Simulation summary

[DFT-PBEsol] monoclinic Pt₄Co₂Fe₃ (C2/m, #12): cell volume per atom = 13 A^3/atom
[r²SCAN+D3(BJ)] trigonal TaZrSe₂Te₂ (P3̄m1, #164): a = 3.735 Å, cell length c = 12.98 Å
[DFT (LDA)] Ga4Al3Sb7 (P1), neutral Al vacancy (site 1 of 2), 28-atom cell: computed largest Eg near the Fermi energy = 0.289 eV, computed energy separation between the highest filled and lowest empty states = 0.000 eV
[WC] tetragonal InAg₂Rh (P4/mmm, #123): DOS within ~0.4 eV of EF = 0.289 states/eV per atom
[mBEEF] orthorhombic PdTl₂Cl₃Br (Amm2, #38), point defect Te_Br, 1 in every 4 substituted: computed energy separation between the highest filled and lowest empty states = 0.305 eV
[PET-MAD-S 1.6 (machine-learned potential)] rhombohedral Pd₂V₂C (R3̄m, #166): cell volume per atom = 12 A^3/atom
[PBEsol+DMFT] tetragonal IrCr(101) surface (P4/mmm, #123), t_film = 4.3 Å: maximum long-time d-shell magnetic moment in the paramagnetic phase = 0.467 μ_B, max. instantaneous d moment = 2.172 μ_B, quasiparticle mass enhancement = 1.361
[DFT-PBEsol] cubic Sn₂Zn (Fm3̄m, #225), point defect Hg_Zn, 1 in every 8 substituted (remark: doubtful): DOS within ~0.4 eV of EF = 0.343 states/eV per atom
[DFT-HSE06] trigonal IrLa₆Te₂ (P31m, #157), neutral point defect Laᵢ, periodic cell with 27 atoms: DOS within ~0.4 eV of EF = 0.742 states/eV per atom
[DFT-PBEsol] trigonal Cr₂Mo₂CN₃ (P3m1, #156): ΔHf = -0.5 eV atom⁻¹
[HSEsol] monoclinic TiSi₃C₄(010) surface (Cm, #8), t_film = 7.8 Å: computed bandgap = 1.8 eV
[DFT-HSE06] orthorhombic Au₂RbPSe₄ (I222, #23): cell volume per atom = 31 A^3/atom